Computed values

dissociative ionization of gas-phase CF3CF=CHF by electron impact to give H⁺ + CF3CFCF + 2e⁻, parent molecule: (Z)-1,2,3,3,3-pentafluoropropene / ωB97M-V//ωB97X-D3(BJ) / 0 K thermochemical limit for the reaction 18.44 eV
amorphous mixed oxide of indium, gallium and zinc in the atomic proportions 1:3:6, Zn atom (bonded to 4 O at 1.90 to 2.01 Å), pristine structure from quench run 2 / LAK on r2SCAN geometries (remark: such values missed their lab check; a learned potential made the glass) / electric quadrupole interaction constant C_Q(⁶⁷Zn) 18.4 MHz
bare Mo(110) surface, ordered monolayer of the alkyne C20H38 (R-C≡CH → RCC* + ½ H2, R = octadecyl), surface density 3.58 molecules per nm², 1 in each cell / rev-vdW-DF2 (remark: not checked against measurements) / grafting energy per molecule from the vapour onto the ungrafted surface (favourable when negative) -4.91 eV / area-normalized reaction energy with respect to the uncoated substrate and the vapor (negative values favorable) -17.6 eV/nm² / WF of the uncoated surface 4.82 eV
hydrogenated amorphous silicon, with 10% H (modelled as H12Si108), reaction Si-Si + HF → Si-F + H-Si of one molecule with one Si-Si bond, at one 2.36 Å bond picked as typical, with the attacked Si bonded to 4 Si, and the leaving Si to 4 Si at angles of 88°, 102° and 111° to the bond, at the transition state / r2SCAN+rVV10 (remark: a learned potential made the glass; the highest of 2 saddles) / imaginary frequency ωi of the unstable mode in an otherwise rigid glass 1161 1/cm / distance of the leaving Si from the Si under attack 2.59 Å / interatomic distance from the attacked Si center to the F of the reacting molecule 2.56 Å / F(molecule)–H(transferred) distance 1.36 Å / interatomic distance between the departing Si and the migrating H 1.84 Å